KMgBi (space group P4/nmm), (100) surface, 12.2 Å film by LAK → IP 3.54 eV
LaYGeI<sub>2</sub> (space group R3m, #160), 2D form, 2-layer-thick film by r2SCAN meta-GGA (remark: doubtful) → IP 4.99 eV
zinc blende MgSe (110) (space group F-43m, #216), slab thickness = 6.3 Å by rSCAN → IP 6.18 eV
monoclinic Y2O3 (space group C2/m), (100) surface, 11.3 Å film by r2SCAN meta-GGA → IP 5.36 eV
orthorhombic ZnGeN2 (space group Pna21), (100) surface, 10.8 Å film by HSE06@PBE → IP 6.39 eV
Al<sub>2</sub>NP (11-20) (space group R3m, #160), slab thickness = 10.3 Å by PBE+D3 → IP 4.87 eV
Ga<sub>2</sub>PAs (100) (space group Pmn2<sub>1</sub>, #31), slab thickness = 4.0 Å by revPBE+D3(BJ) → IP 5.58 eV
Ga<sub>2</sub>S<sub>3</sub> (100) (space group Imm2, #44), slab thickness = 12.6 Å by HSE06 hybrid DFT → IP 6.65 eV
Pb2Sn4Se3Te3 (space group P2/m), (110) surface, 3.8 Å film by DFT (PBE) → IP 4.38 eV
MgZnSe<sub>2</sub> (10-10) (space group P6<sub>3</sub>mc, #186), slab thickness = 10.8 Å by HSE06 hybrid DFT → IP 6.38 eV
Al4GeO8 (space group C2/m), (001) surface, 22.7 Å film by DFT (PBEsol) → IP 6.69 eV
Janus SnSSe (space group P3m1), sheet, 4 layers by r²SCAN+D3(BJ) (remark: doubtful) → IP 5.79 eV
Hf3SSe5 (space group Cm), sheet, 2 layers by r²SCAN+D3(BJ)-ATM → IP 5.87 eV
HfTiO<sub>4</sub> (100) (space group I-4m2, #119), slab thickness = 3.9 Å by WC → IP 7.09 eV
In<sub>2</sub>AlP<sub>3</sub> (010) (space group Cc, #9), slab thickness = 7.0 Å by HSE06@PBE → IP 5.79 eV
In<sub>4</sub>GaP<sub>5</sub> (100) (space group Imm2, #44), slab thickness = 8.2 Å by optB88-vdW → IP 5.26 eV
Sc<sub>3</sub>InN<sub>4</sub> (11-20) (space group R-3m, #166), slab thickness = 6.5 Å by DFT (PBE) → IP 4.02 eV
Si (110), H-passivated thin film, t = 5.8 Å by rev-vdW-DF2 → IP 4.90 eV
Sc2InN3 (space group Immm), (001) surface, 14.5 Å film by DFT (PBE) → IP 3.73 eV
HfSnS<sub>4</sub> (010) (space group Pc, #7), slab thickness = 12.6 Å by DFT (PBEsol) → IP 6.14 eV
Ga<sub>2</sub>AlAs<sub>2</sub>Sb (100) (space group Pmn2<sub>1</sub>, #31), slab thickness = 8.2 Å by DFT (PBE) → IP 4.90 eV
hexagonal LiZnSb (space group P63mc), (10-10) surface, 11.6 Å film by SCAN → IP 4.33 eV
BN, film with its surfaces parallel to the (110) planes, thickness ~8 Å, Al replacing the outermost B atoms by LAK → IP 2.85 eV
InB<sub>2</sub>N<sub>3</sub> (space group R-3c, #167), 2D form, 1-layer-thick film by rev-vdW-DF2 → IP 5.42 eV
InGaPAs (11-20) (space group R3m, #160), slab thickness = 6.2 Å by DFT (PBE) → IP 5.13 eV
Sr2NF, (11-20) film, about 8 Å thick ({110} on the underlying cubic axes) by DFT (PBEsol) → IP 2.44 eV
Ge<sub>2</sub>Si<sub>3</sub> (001) (space group C2/m, #12), H-passivated thin film, t = 5.4 Å by DFT-LDA → IP 5.28 eV
Cs2SnI6 (space group Fm-3m), (111) surface, 20.9 Å film by HSE06@PBE → IP 6.34 eV [experimental value: Cs2SnI6 (Fm-3m): ionisation energy 5.92 eV (approximate value, X-ray photoelectron spectroscopy)]
ZnSiS3 (space group Cc), (010) surface, 11.1 Å film by DFT (PBEsol) → IP 6.02 eV
beta-Lu<sub>2</sub>Si<sub>2</sub>O<sub>7</sub> (110), slab thickness = 15.9 Å by DFT (PBE) → IP 6.63 eV
YSc<sub>2</sub>N<sub>3</sub> (010) (space group Immm, #71), slab thickness = 4.6 Å by DFT-LDA → IP 3.13 eV
ScGaN<sub>2</sub> (10-10) (space group R-3m, #166), slab thickness = 4.5 Å by DFT (PBEsol) → IP 3.05 eV